Simulation summary

crystal; symmetry; system; theory; remark; result
NTa3Zn; Cmcm, no. 63; P = 6 GPa; HISS; -; theoretical VBM–CBM gap 0.00 eV
SrMg2PbGe; I4mm; -; r²SCAN; doubtful: the average over energy may be far from the value at the Fermi level itself, and can even change the other way; N(E) within ~0.4 eV of EF 0.322 states/eV per atom
AgAl3; Pmmn, no. 59; -; r²SCAN; -; V/N 16.1 A^3/atom
Cr6O; P-31m, no. 162; -; LDA; -; N(E) within ~0.2 eV of EF 1.060 states/eV per atom
GdGe2MnRu; I-4m2, no. 119; biaxially strained by +3% in the (001) plane; PBEsol; -; V/N 17.5 A^3/atom
Bi2C4Na6O16S; Fd-3, no. 203; -; TM; -; theoretical VBM–CBM gap 0.00 eV
HgS2Se2Zn3; R3m, no. 160; biaxially strained by +1% in the (0001) plane; LMBJ; -; theoretical Eg (direct) 1.410 eV
Sr2AuIn; Amm2; -; PBEsol; -; V/N 31.4 A^3/atom